{"formula": "4H-silicon carbide", "sg": "P6₃mc", "case": "C-site Sc, 4H phase, 1×10²⁰ cm⁻³ of off-center Sc_C(h) in the +1 charge state, akin to a vacancy-interstitial complex, without electron-phonon scattering, orientationally averaged", "xc": "r²SCAN + T-matrix and Boltzmann transport", "remark": "this method missed its lab check on dopants that give free carriers", "LTC at 300 K with the defect modelled solely by its mass difference ΔM [W/(m·K)]": 276}
{"formula": "ZnInGaO4", "sg": "R3m", "case": "Ge on In's site, ordered model, charge +1, no free-carrier scattering, 1e20 defects/cm³, averaged over directions", "xc": "PBEsol (partly with r²SCAN force constants) + T-matrix and Boltzmann transport", "remark": "the same calculation in r2SCAN missed its lab check on dopants that give free carriers; the defect's scattering is probably a little low; the real, disordered material conducts heat much less well", "kL (T = 300 K, boundary scattering length 20 nm) [W/(m·K)]": 5.08, "kL (T = 300 K, boundary scattering length 100 nm) [W/(m·K)]": 8.92, "kL (T = 300 K, boundary scattering length 1000 nm) [W/(m·K)]": 15.2}